We ran DFT (PBEsol) on a (100)-cut slab of SrZn2As2 (thickness t ≈ 8 Å (ordered-cell indices), P substitution at the outermost As sites) and found that its avg. NN distance r_NN is 2.517 Å, its distance between the outermost atomic planes is 6.181 Å and its first-neighbor distance from a substitutional site to the film's host atoms is 2.311 Å.